Computed values

* Ni4GeSi3 (Pm), +1.5% uniaxial strain along [001]: r2SCAN+rVV10 density of electronic states g(E) within roughly 0.2 eV on either side of the Fermi level 0.266 states/eV per atom
* cubic gallium nitride: PBE0 calculated minimum direct band gap 3.332 eV [measured: band gap = 3.23 eV (cubic, 300 K)]